First-principles data

| crystal | system | functional | remark | result |
|---|---|---|---|---|
| initially unpassivated, dimerized germanium (100) in the buckled p(2×2) structure, after adsorbing 1.6 iodine atoms per nm² | reaction HI(g) → I(surface) + 1/2 H2(g), A = 1.28 nm² per surface cell | r²SCAN+rVV10 | this method missed its lab check on metals | average ΔE of reaction over the coverage range from zero to the present coverage -1.64 eV |
| F-adsorbed GaAs(110) (θ = 13.3 F/nm², initially adsorbate-free surface) | reaction F(g) → F(surface), A = 1.35 nm² per surface cell | RPBE//r²SCAN+rVV10 | r2SCAN+rVV10 missed its lab check on metals; a rebuilt layer, which a real surface needn't reach | average ΔE of reaction over the coverage range from zero to the present coverage -4.01 eV |
| Si(110):H with one H on every top-layer Si atom, after uptake of 3.2 HCl per nm² | reaction HCl(g) → HCl(surface, split or whole), A = 1.25 nm² per surface cell | r²SCAN+rVV10 | this method missed its lab check on metals; a rebuilt layer, which a real surface needn't reach | mean differential reaction energy over the coverage step from 2.4 per nm² to this coverage -0.70 eV |
| Cl-adsorbed GaN(10-10) (θ = 2.0 Cl/nm², initially adsorbate-free surface) | reaction HCl(g) → Cl(surface) + 1/2 H2(g), A = 0.99 nm² per surface cell | RPBE//r²SCAN+rVV10 | not checked against measurements | average ΔE of reaction over the coverage range from zero to the present coverage -0.25 eV |
| Rh(111) slab, initially bare, with Cl surface coverage of 1.3 atoms per square nanometre | reaction HCl(g) → Cl(surface) + 1/2 H2(g), A = 0.75 nm² per surface cell | rev-vdW-DF2//r²SCAN+rVV10 | r2SCAN+rVV10 missed its lab check; its electronic state is in doubt; r2SCAN+rVV10's magnetism here may be an artefact | average ΔE of reaction over the coverage range from zero to the present coverage -1.32 eV |
| β-Si<sub>3</sub>N<sub>4</sub>(10-10) (clean starting surface, H(ads) surface density 3.0 nm⁻²) | reaction H(g) → H(surface), A = 1.32 nm² per surface cell | RPBE//r²SCAN+rVV10 | not checked against measurements; a rebuilt layer, which a real surface needn't reach | average ΔE of reaction over the coverage range from zero to the present coverage -3.77 eV |
| initially bare NbN(100), after adsorbing 7.7 H per nm² | reaction 1/2 H2(g) → H(surface), 0.78 nm² cell | r²SCAN+rVV10 | not checked against measurements; a rebuilt layer, which a real surface needn't reach | average ΔE of reaction over the coverage range from zero to the present coverage -0.10 eV; mean differential reaction energy over the coverage step from 5.2 per nm² to this coverage -0.17 eV |
| diamond(111), with one H on each top C atom, after adsorbing 2.3 O per nm² | reaction 1/2 O2(g) → O(surface), A = 0.88 nm² per surface cell | rev-vdW-DF2//r²SCAN+rVV10 | r2SCAN+rVV10 missed its lab check on metals | average ΔE of reaction over the coverage range from zero to the present coverage -1.69 eV; mean differential reaction energy over the coverage step from 1.1 per nm² to this coverage -1.75 eV |